DFT results

IrB [P-6m2], (11-20) surface, 4.5 Å film by optB86b-vdW (remark: doubtful: it includes the strain energy of another functional's geometry) => surface formation energy 2.71 J/m^2
tetragonal CuPN2 [#122], Cu-site Al (Al_Cu), on 1 of 8 sublattice sites by r²SCAN => cell parameter a 4.485 angstrom, cell length c 7.673 angstrom, average of the 4 shortest interatomic distances from the doping site 1.896 angstrom, lattice volume change on a per-atom basis 1.117 %
tetragonal digallium triselenide [#109], neutral antisite Se on the Ga sublattice (Se_Ga), 40 atoms/cell by GGA-PBEsol => net spin magnetisation per cell 1 μB, largest atomic spin magnetic moment 0.297 μB
SrAuAs [I41md] by GGA-PBEsol => formation energy from the elements -0.87 eV per atom
hexagonal vanadium diboride, vanadium-site La (La_V), on 1 of 8 sublattice sites by GGA-PBEsol => DOS within ~0.4 eV of E_F 0.453 states/eV per atom
tetragonal Mg2Pt9Ga [#123], neutral antisite Ga on the Mg sublattice (Ga_Mg), pure-element reservoirs, 24-atom supercell by MACE-MPA-0 (machine-learned potential) => defect formation energy 0.55 eV
tetragonal Ti2Pt9Zn [#123] by GGA-PBEsol => cell parameter a 3.891 angstrom, cell length c 11.64 angstrom
Ti3Ni [Cmcm], (001) surface, 8.2 Å film by vdW-DF2 (remark: doubtful: it includes the strain energy of another functional's geometry) => surface formation energy 1.59 J/m^2
monoclinic Cd2Zn4S3Se3 [#6], Zn-site In (In_Zn) (site 1 of 4), on 1 of 8 sublattice sites by LDA (remark: doubtful: it includes the strain energy of another functional's geometry) => energy of substitution 1.20 eV
TiO [P-62m], Pt substituting for Ti (6-fold site), 1 in 18 by MS1 (remark: doubtful: it includes the strain energy of another functional's geometry) => energy of substitution 6.69 eV
monoclinic Cu2ZnSiS3Te [#9] by GGA-PBEsol => formation energy from the elements -0.42 eV per atom
orthorhombic La5Si2Sb [#69], Si-site Ge (Ge_Si), on 1 of 8 sublattice sites by r²SCAN (remark: doubtful: it includes the strain energy of another functional's geometry) => energy of substitution -0.35 eV
hexagonal NaBeSb [#194], Sb-site Se (Se_Sb), on 1 of 8 sublattice sites by LAK (remark: doubtful: it includes the strain energy of another functional's geometry) => energy of substitution -0.12 eV
cubic Rb2ReCl6 (111) [#225], 23.0 Å thick film by LDA (VWN) (remark: not the ground state) => largest atomic spin magnetic moment 1.866 μB
Cu2TiTe3, Te-site I (I_Te) (next to 3 Cu and 2 Ti) in a sheet, x_I = 16.7% by r²SCAN (remark: doubtful) => workfunction 4.00 eV
tetragonal CsAgBr3 [#139] by PET-OMat-S (machine-learned potential) => elastic-constant Debye temperature T_D 101.0 K
Zr2PdNi3Al2 [P3m1], neutral Zr vacancy (next to 6 Al, 7 Ni and 1 Pd), 32-atom cell, from the pure elements by optB88-vdW (remark: doubtful: it includes the strain energy of another functional's geometry) => defect formation energy 3.88 eV
ZB indium(III) phosphide (110), 18.7 Å thick film by Vashishta (force field) => surface formation energy 0.60 J/m^2 [expt.: surface energy 0.86 J/m² (single crystal, (110) face, indentation bend fracture)]
orthorhombic Hf6Fe5Co [#71] by r²SCAN => formation energy from the elements -0.17 eV per atom
orthorhombic Pd2Ge3 [#62] by r2SCAN+SOC (remark: doubtful: it includes the strain energy of another functional's geometry) => formation energy from the elements -0.26 eV per atom
trigonal PdSnF6 [#163], Pd-site Bi (Bi_Pd), x_Bi = 25% by GGA-PBEsol (remark: doubtful: the average over energy may be far from the value at the Fermi level itself, and can even change the other way) => DOS within ~0.4 eV of E_F 0.457 states/eV per atom
La2IrGe3 [Fmmm], Pd substituting for Ir, 1 in 4 by HSE => energy of substitution -0.53 eV
cubic Mg3CuO4 [#221] by RPA@r2SCAN => formation energy from the elements -2.44 eV per atom
trigonal PdPtSb2 [#164] by rev-vdW-DF2 => DOS within ~0.2 eV of E_F 0.513 states/eV per atom, Fermi velocity averaged over the Fermi surface 6.718 10⁵ m/s
orthorhombic Ir5Co3 [#65], neutral vacancy on the Co sublattice (V_Co) (next to 2 Co and 10 Ir), 32-atom host supercell, Ir-rich regime by GGA-PBEsol (remark: doubtful) => defect formation energy 2.25 eV
Cd4ZnSe2Te3 [Imm2], (010) surface, 8.8 Å film by GGA-PBEsol => computed direct gap E_g,dir 1.276 eV
L12 DyAl3 by mBEEF => magnetization M 1.13 μB per atom
cubic Ag4BiSb [#216], Bi-site Sn (Sn_Bi), on 1 of 4 sublattice sites by LDA (remark: doubtful) => DOS within ~0.4 eV of E_F 0.377 states/eV per atom
Co3Pt4Ni2 [C2/m], (100) surface, 7.8 Å film by r²SCAN => average nearest-neighbor distance 2.498 angstrom, film thickness (nucleus to nucleus) 6.360 angstrom, separation of the closest pair of atoms 2.405 angstrom
monoclinic TiPt7 [#12], Ti-site Mg (Mg_Ti), on 1 of 4 sublattice sites by SOGGA11 (remark: doubtful: it includes the strain energy of another functional's geometry) => energy of substitution 1.12 eV
tetragonal Pb3Sn2SeTe4 [#139] by HISS => computed energy band gap 0.42 eV
cubic Ti6InGaSe [#216] by revPBE0 (remark: doubtful: it includes the strain energy of another functional's geometry) => excess enthalpy over a mechanical mixture of Fm-3m Ti6Ga2Se and Fm-3m Ti6In2Se 5.811 meV per atom